{"formula": "ScTaTcIr", "sg": "F-43m", "xc": "phonons alone in r2SCAN, at 300 K", "electron MFP at 300 K [nm]": 66.9}
{"formula": "SnO", "sg": "Fm-3", "xc": "r2SCAN with independent particles and HSE06's gap, at 589 nm", "refractive-index anisotropy Δn at 589 nm (when below the direct energy gap)": 0.000, "sub-direct-gap refractive index n(589 nm)": 1.88}